Simulation summary

formula; symmetry; case; method; remark; surface energy [J/m2]
CaAg2ZnF8(010) surface; C2/m; d_slab = 10.3 Å; LDA; doubtful: it includes the strain energy of another functional's geometry; 0.47
TlInF3(010) surface; C2/m; d_slab = 8.7 Å; LDA; doubtful: it includes the strain energy of another functional's geometry; 0.44
Ti6Co7(10-11) surface; R-3m; d_slab = 12.1 Å; GGA-PBEsol; -; 2.82
Pb2Cd2S3Te(010) surface; Cm; d_slab = 4.1 Å; GAM; doubtful: it includes the strain energy of another functional's geometry; 0.06
Ta5W(100) surface; Cmmm; d_slab = 13.8 Å; r2SCAN+SOC; doubtful: it includes the strain energy of another functional's geometry; 2.75
Ca4Ag2Ga(10-11) surface; R-3m; d_slab = 13.1 Å; optPBE-vdW; doubtful: it includes the strain energy of another functional's geometry; 0.70
PdCrO4(110) surface; I41md; d_slab = 6.7 Å; r2SCAN+rVV10; doubtful: it includes the strain energy of another functional's geometry; 1.17
AgHgSI(010) surface; P212121; d_slab = 3.8 Å; r²SCAN; -; 0.14
Mg4ZnSn3; P4/mmm; (110) surface, 11.3 Å film; N12; doubtful: it includes the strain energy of another functional's geometry; 0.68
ordered In0.2Ga0.8As(010) surface; Cm; d_slab = 4.1 Å; PET-OMat-S (machine-learned potential); -; 0.42
Pb3SSeTe(100) surface; C2/m; d_slab = 19.5 Å; r2SCAN+rVV10; doubtful: it includes the strain energy of another functional's geometry; 0.49
Ti5Rh4Pt(110) surface; P4/mmm; d_slab = 8.2 Å; r2SCAN+D3(BJ); doubtful: it includes the strain energy of another functional's geometry; 2.55